Simulation summary

Calculations on rupture of the silicon–oxygen bond of the low-k organosilicate model compound Si(CH₃)(OH)₂-OH by the combined action of HF and H₃O⁺ in an aqueous medium (3 extra explicit H2O, [preassociated etchant] = 1 M, associative alternative to the lowest-energy path found) with ωB97M-V/C-PCM//B3LYP-D4 (remark: this method missed its lab check) yield a Gibbs energy of activation at 25 °C taken as the largest increase from the reactants or any preceding minimum of 72.2 kJ/mol.

With ωB97M-V/SMD//B3LYP-D4, we obtain for the aqueous reaction Si(OH)₂F-OH + HF (Si-O bond cleavage) (1 M etchant, 3 more waters treated explicitly, associative channel) (remark: this method missed its lab check) a Gibbs energy of activation at 25 °C taken as the largest increase from the reactants or any preceding minimum of 39.7 kJ/mol, a log10 of the Eyring rate constant per bond (s⁻¹) at 25 °C and 1 M etchant of 5.8 and a log k2 (Eyring, per bond, k2 in M⁻¹ s⁻¹, 25 °C, infinite dilution) of 5.8.

With LC-ωPBE-D3(BJ)/SMD//B3LYP-D4, we obtain for the aqueous cleavage of the In-O bond of InF2(H2O)-OIn(OH)2(H2O) (a cluster model of In2O3) by HCl (3 further explicit waters, etchant at 1 mol/L, its parts already together, an alternative to the lowest path found, a path on which the metal first binds the new group) (remark: this method missed its lab check; the metal has fewer neighbors than in many solids, so may react far more easily than its film; the metal may hold too few waters; ωB97M-V's barriers on metals are below measured ones; forms with a further bridge, which can be much lower, were left out) a Gibbs energy of activation at 25 °C taken as the largest increase from the reactants or any preceding minimum of 57.9 kJ/mol.

With LC-ωPBE-D3(BJ)/SMD//B3LYP-D4, we obtain for Si(SiH₃)(OH)₂-H + F⁻ (aqueous Si-H cleavage, Si cluster model) (1 M etchant, 3 more waters treated explicitly, associative channel) (remark: this method missed its lab check) a Gibbs energy of activation at 25 °C taken as the largest increase from the reactants or any preceding minimum of 80.4 kJ/mol and a log10 of the Eyring rate constant per bond (s⁻¹) at 25 °C and 1 M etchant of -1.3.

Calculations on the aqueous cleavage of the Si-O bond of Si(OH)2(O⁻)-OSiH3 (a cluster model of SiO2 in an alkali) by F⁻ (1 M etchant, 3 more waters treated explicitly, associative channel) with DLPNO-CCSD(T)/CBS//B3LYP-D4 plus ωB97M-V/SMD solvation (remark: this method missed its lab check; continuum solvation is poor at so high a charge) yield a Gibbs energy of activation at 25 °C taken as the largest increase from the reactants or any preceding minimum of 65.2 kJ/mol and a log10 of the Eyring rate constant per bond (s⁻¹) at 25 °C and 1 M etchant of 1.4.

Calculations on Si–N bond cleavage in Si(CH₃)₃-NHSiH₃ (a cluster model of SiCN) by OH⁻ in aqueous solution (1 M etchant, 3 more waters treated explicitly, associative channel) with PBE0-D3(BJ)/SMD//B3LYP-D4 (remark: this method missed its lab check; ωB97M-V's Si-N barriers are far below those from measured etch rates) yield a Gibbs energy of activation at 25 °C taken as the largest increase from the reactants or any preceding minimum of 96.9 kJ/mol and a log10 of the Eyring rate constant per bond (s⁻¹) at 25 °C and 1 M etchant of -4.2.

With PBE0-D3(BJ)/SMD//B3LYP-D4, we obtain for the cleavage of the Si–N bond of the silicon nitride cluster model Si(NH₂)₃-NHSi(NH₂)₃ by HF in aqueous solution (1 M etchant, 3 more waters treated explicitly, associative channel) (remark: this method missed its lab check; probably overstates the barrier, as another protonated group would leave first; ωB97M-V's Si-N barriers are far below those from measured etch rates) a Gibbs energy of activation at 25 °C taken as the largest increase from the reactants or any preceding minimum of 50.7 kJ/mol and a log10 of the Eyring rate constant per bond (s⁻¹) at 25 °C and 1 M etchant of 3.9.

With LC-ωPBE-D3(BJ)/SMD//B3LYP-D4, we obtain for the aqueous cleavage of the Si-Si bond of Si(OH)3-SiH3 (a cluster model of silicon) by HF with HCl (3 further explicit waters, etchant at 1 mol/L, its parts already together, associative path) (remark: this method missed its lab check) a Gibbs energy of activation at 25 °C taken as the largest increase from the reactants or any preceding minimum of 114.6 kJ/mol and a log10 of the per-bond transition state theory rate in s⁻¹ at 25 °C with 1 M preformed etchant complex of -7.3.

With r2SCAN-D4/SMD//B3LYP-D4, we obtain for the aqueous cleavage of the Sc-O bond of Sc(OH)2(H2O)-OSc(OH)2(H2O) (a cluster model of Sc2O3) by F⁻ (3 further explicit waters, etchant at 1 mol/L, a path on which the metal first binds the new group) (remark: this method missed its lab check; the metal has fewer neighbors than in many solids, so may react far more easily than its film; the metal may hold too few waters; ωB97M-V's barriers on metals are below measured ones; forms with a further bridge, which can be much lower, were left out) a Gibbs energy of activation at 25 °C taken as the largest increase from the reactants or any preceding minimum of 39.5 kJ/mol and a log10 of the Eyring rate constant per bond (s⁻¹) at 25 °C and 1 M etchant of 5.9.

With PBE0-D3(BJ)/SMD//B3LYP-D4, we obtain for the bond-cleaving attack of water, assisted by ethylenediamine (en), on the Si–N bond of the Si3N4 cluster model Si(OH)₃-NH₂ in the aqueous phase (1 M etchant, 3 more waters treated explicitly, associative channel) (remark: this method missed its lab check; ωB97M-V's Si-N barriers are far below those from measured etch rates) a Gibbs energy of activation at 25 °C taken as the largest increase from the reactants or any preceding minimum of 41.9 kJ/mol and a log10 of the Eyring rate constant per bond (s⁻¹) at 25 °C and 1 M etchant of 5.5.

Calculations on the aqueous cleavage of the Ge-Ge bond of GeH2(GeH3)-GeH3 (a cluster model of germanium) by HF (3 further explicit waters, etchant at 1 mol/L, direct path with no adduct) with DLPNO-CCSD(T)/CBS//B3LYP-D4 plus ωB97M-V/SMD solvation (remark: this method missed its lab check; ωB97M-V's barriers for Ge and SiGe are far above those from measured etch rates) yield a Gibbs energy of activation at 25 °C taken as the largest increase from the reactants or any preceding minimum of 179.1 kJ/mol and a log10 of the Eyring rate constant per bond (s⁻¹) at 25 °C and 1 M etchant of -18.6.

Calculations on the aqueous cleavage of the Si-Si bond of SiH(OH)-SiH2 in the ring SiH(OH)(SiH2)4 (a cluster model of amorphous silicon) by F⁻ (3 further explicit waters, etchant at 1 mol/L, associative path) with PBE0-D3(BJ)/SMD//B3LYP-D4 (remark: this method missed its lab check) yield a Gibbs energy of activation at 25 °C taken as the largest increase from the reactants or any preceding minimum of 43.6 kJ/mol and a log10 of the Eyring rate constant per bond (s⁻¹) at 25 °C and 1 M etchant of 5.2.

Calculations on the aqueous cleavage of the Si-Si bond of Si(OSiH3)2(SiH3)-SiH3 (a cluster model of silicon under its native oxide) by F⁻ (1 M etchant, 3 more waters treated explicitly, associative channel) with ωB97M-V/C-PCM//B3LYP-D4 (remark: this method missed its lab check; rough, as its top isn't a saddle) yield a Gibbs energy of activation at 25 °C taken as the largest increase from the reactants or any preceding minimum of 67.9 kJ/mol and a log10 of the Eyring rate constant per bond (s⁻¹) at 25 °C and 1 M etchant of 0.9.

Calculations on the reaction of the silicon oxynitride model cluster Si(NH₂)₂(OH)-OSiH₃ with aqueous HF₂⁻ to break the Si–O bond (+3 explicit H2O, 1 M etchant, associative route, 2nd alternative to the lowest route found) with ωB97M-V/SMD//B3LYP-D4 (remark: this method missed its lab check) yield a Gibbs energy of activation at 25 °C taken as the largest increase from the reactants or any preceding minimum of 78.1 kJ/mol.

Calculations on the aqueous cleavage of the Si-Cl bond of Si(OSiH3)(OH)2-Cl (a cluster model of SiO2 with leftover Cl) by HF (3 further explicit waters, etchant at 1 mol/L, an alternative to the lowest path found, direct path with no adduct) with LC-ωPBE-D3(BJ)/SMD//B3LYP-D4 (remark: this method missed its lab check) yield a Gibbs energy of activation at 25 °C taken as the largest increase from the reactants or any preceding minimum of 49.6 kJ/mol.

With DLPNO-CCSD(T)/CBS//B3LYP-D4 plus ωB97M-V/SMD solvation, we obtain for the aqueous cleavage of the In-P bond of In(OH)2(H2O)-PH2 (a cluster model of InP) by water (1 further explicit water, in pure water, hydrolysis) (remark: this method missed its lab check; the metal has fewer neighbors than in many solids, so may react far more easily than its film; the metal may hold too few waters; ωB97M-V's barriers on metals are below measured ones) a Gibbs energy of activation at 25 °C taken as the largest increase from the reactants or any preceding minimum of 103.9 kJ/mol and a log₁₀(k_TST/s⁻¹) per bond (pure H₂O, 25 °C) of -5.4.